Calculated properties

formula, system, method, minimum In-In interatomic distance in the cluster [Å], distance to the nearest surface N atom [Å], Bader charge transfer from the cluster to the support (positive when the cluster loses electrons) [e], cluster net spin magnetic moment from Hirshfeld analysis [μB], "cluster–support adhesion energy, E_adh (gas-phase cluster fixed in the adsorbed geometry as reference, positive for binding) [eV]"
In_3 supported on single-layer h-BN, lowest heaped or upright form, r2SCAN+rVV10, 2.91, 3.42, 0.06, 2.7, 0.36